Q: What does HSE give for a (100) thin film of ZrTiAs (~8 Å thick)?
A: The workfunction is 3.7 eV.

Q: What does HSE give for the (010) surface of SrVO3 (P21/m) (4.0 Å film)?
A: The EA is 1.3 eV.